DFT results

crystal; symmetry; functional; mh* (harmonic average over directions) [m_e]; Hill shear modulus [GPa]; Hill-averaged Young's modulus [GPa]; highest Γ-point phonon frequency of the simulation cell [1/cm]; enthalpy of mixing ΔH_mix from the P312 end members CsZnSbCl6 and CsZnSbBr6 [meV per atom]; ν (Hill average)
CsZnSbBr4Cl2; C2; GGA-PBEsol; 5.879; 4.47; 12.12; 225.4; -0.174; 0.357